Calculated properties

crystal  space group  experimental value  theory  result
MgSc2TaS6  P-31m  -  r²SCAN+rVV10  density 4.09 g/cm³; energy above competing phases 185 meV/atom; cohesive energy 5.33 eV/atom; states at Fermi level 0.54 per eV per atom
Y3CuO5  P63/mmc  -  r²SCAN  density 5.17 g/cm³; energy above competing phases 232 meV/atom; cohesive energy 6.46 eV/atom
ZnFeAuSe3  P4/nmm  -  r²SCAN+rVV10  density 6.74 g/cm³; energy above competing phases 266 meV/atom; cohesive energy 3.27 eV/atom; states at Fermi level 0.29 per eV per atom
BaNiC  C2/m  -  r²SCAN  density 5.84 g/cm³; energy above competing phases 148 meV/atom; cohesive energy 4.74 eV/atom; states at Fermi level 0.42 per eV per atom
CaRuSb2Te6  P2/m  -  r²SCAN  density 6.15 g/cm³; energy above competing phases 84 meV/atom; cohesive energy 3.19 eV/atom; states at Fermi level 0.04 per eV per atom
NdInVN3  P21/c  -  r²SCAN  density 6.53 g/cm³; energy above competing phases 53 meV/atom; states at Fermi level 0.21 per eV per atom
NiAs2S4  P21/m  -  r²SCAN+rVV10  density 3.73 g/cm³; energy above competing phases 38 meV/atom; cohesive energy 3.59 eV/atom
Sb4Te3Se3  Cm  -  r²SCAN+rVV10  density 6.11 g/cm³; energy above competing phases 3 meV/atom; cohesive energy 2.89 eV/atom
ordered Ta0.5Nb0.5SiN3  Cm  -  r²SCAN  density 6.36 g/cm³; energy above competing phases 154 meV/atom; cohesive energy 6.32 eV/atom
ScSb3Te6  P21/m  -  r²SCAN+rVV10  density 6.01 g/cm³; energy above competing phases 7 meV/atom; cohesive energy 3.21 eV/atom
LiMn2O4  Imma  LiMn2O4 (spinel, Fd-3m): density 4.2 g/cm³ (theoretical (X-ray) density)  r²SCAN+U  density 4.26 g/cm³; energy above competing phases 3 meV/atom
MgZrN2  R-3m  -  r²SCAN+rVV10  density 5.23 g/cm³; energy above competing phases 11 meV/atom; cohesive energy 6.01 eV/atom